| crystal | space group | system | functional | specific surface energy [J m-2] |
|---|---|---|---|---|
| breyite (CaSiO3) | P-1 | (0 0 1) slab | r2SCAN | 0.50 |